Formula, Space group, Method, "Electrons per atom (filled shells, O 2p)", "Band centre from the valence band top (filled shells, O 2p) [eV]"
Rb2Cu2Mo3O12, C2/c, r2SCAN+U, 4.8, -2.20